First-principles data

Q: What does r²SCAN+rVV10 give for Ca5ZnO6 (space group C2, No. 5)?
A: The shear modulus is 70 GPa and the Young's modulus is 176 GPa.

Task: estimate the r2SCAN meta-GGA result for Cs4ZnP2 (space group R-3m, No. 166).
Answer: shear modulus 6 GPa and Young's modulus 17 GPa

Q: What does r²SCAN+rVV10 give for CuAsTe (space group C2/m, No. 12)?
A: The shear modulus is 12 GPa and the Young's modulus is 32 GPa.

Task: estimate the r2SCAN meta-GGA result for NbNi4 (space group Imma).
Answer: shear modulus 73 GPa and Young's modulus 199 GPa

Task: estimate the r²SCAN+rVV10 result for Y6Al2N (space group Fm-3m, No. 225).
Answer: shear modulus 46 GPa and Young's modulus 112 GPa

Task: estimate the r2SCAN meta-GGA result for Zr2BeSi (space group P2_1/m, No. 11).
Answer: shear modulus 100 GPa and Young's modulus 241 GPa

Q: What does DFT (PBEsol) give for MgNi3P2 (space group C2/m, No. 12)?
A: The shear modulus is 64 GPa and the Young's modulus is 169 GPa.

Task: estimate the r2SCAN meta-GGA result for CuGe12Si16P3 (space group P1, No. 1).
Answer: shear modulus 62 GPa and Young's modulus 149 GPa

Q: What does r²SCAN+rVV10 give for In2ThSe3 (space group P2_1/m, No. 11)?
A: The shear modulus is 10 GPa and the Young's modulus is 25 GPa.

Q: What does r2SCAN meta-GGA give for Mn5Al (space group P-3m1, No. 164)?
A: The shear modulus is 57 GPa and the Young's modulus is 138 GPa.

Q: What does r2SCAN meta-GGA give for BaPt2Ga3 (space group Cmcm, No. 63)?
A: The shear modulus is 45 GPa and the Young's modulus is 117 GPa.

Q: What does r2SCAN meta-GGA give for Hf2MnCo5B2 (space group P4/mbm, No. 127)?
A: The shear modulus is 134 GPa and the Young's modulus is 333 GPa.

Task: estimate the r2SCAN meta-GGA result for LiRh4Al3 (space group Im-3m, No. 229).
Answer: shear modulus 112 GPa and Young's modulus 281 GPa

Q: What does r2SCAN meta-GGA give for Sc3Sb2Se (space group P-3m1)?
A: The shear modulus is 46 GPa and the Young's modulus is 114 GPa.

Q: What does r2SCAN meta-GGA give for MnNiAs (space group Pnma, No. 62)?
A: The shear modulus is 40 GPa and the Young's modulus is 108 GPa.

Q: What does DFT-LDA give for Ba4BiS2 (space group Cmcm, No. 63)?
A: The shear modulus is 16 GPa and the Young's modulus is 41 GPa.

Q: What does r²SCAN+rVV10 give for Zn3Te2S (space group Cc, No. 9)?
A: The shear modulus is 28 GPa and the Young's modulus is 73 GPa.

Task: estimate the r2SCAN meta-GGA result for Sc6IrAg5 (space group Cmmm, No. 65).
Answer: shear modulus 34 GPa and Young's modulus 91 GPa

Q: What does r2SCAN meta-GGA give for CdAlBiTe (space group Pmn2_1, No. 31)?
A: The shear modulus is 19 GPa and the Young's modulus is 50 GPa.

Q: What does r2SCAN meta-GGA give for Hf4Co2In3Ga2 (space group P2/m)?
A: The shear modulus is 62 GPa and the Young's modulus is 156 GPa.

Q: What does r2SCAN meta-GGA give for PdAg40Au15 (space group P1, No. 1)?
A: The shear modulus is 30 GPa and the Young's modulus is 83 GPa.

Q: What does r2SCAN meta-GGA give for ZnAs2 (space group P4_32_12, No. 96)?
A: The shear modulus is 36 GPa and the Young's modulus is 90 GPa.

Q: What does r²SCAN+rVV10 give for Ba7B4S13 (space group C2/c, No. 15)?
A: The shear modulus is 21 GPa and the Young's modulus is 54 GPa.

Task: estimate the r²SCAN+rVV10 result for Ba2WO3F4 (space group Cc, No. 9).
Answer: shear modulus 32 GPa and Young's modulus 84 GPa